Calculations on Hf on In's site next to interstitial O in InGaZnO4 (P2/m) (Ga and Zn ordered in rows, charge -1, on the O site with 1 Zn at 1.98 Å and 3 In at 2.15 to 2.17 Å and the In site with 6 O at 2.15 to 2.21 Å, atom: O with 1 Hf at 2.04 Å, 2 Zn at 2.04 to 2.58 Å, 1 In at 2.06 Å and 4 O at 2.40 to 2.55 Å, part of the defect) with PBEsol ΔSCF on r²SCAN geometries (remark: such values missed their lab check) yield an O 1s binding energy minus its site-averaged value in the defect-free lattice of -1.70 eV.